Simulation summary

a learned potential (on structures that it relaxed and DFT didn't) predicts that KCu₂S₂ (space group I4/mmm, #139) (ion: Cu, by: vacancy, directions: 1) has an activation energy for Cu vacancy hopping (machine-learned force field) of 0.28 eV.